Calculated properties

r²SCAN+rVV10 gives a full inhibitor layer of phenylphosphonic acid (bound by PhPO3H2 → PC6H6O3* + ½ H2) on bare TiN(100) (1.78 nm² cell, 4.5 molecules per nm²) (remark: its electronic state is in doubt) a mean length of the O-Ti bonds to the surface of 2.06 Å, a mean Bader charge of a molecule's largest adsorbed fragment of -0.70 e and a change in the cell's dipole moment from the uninhibited surface (positive if its positive end points outward) of -0.08 e Å.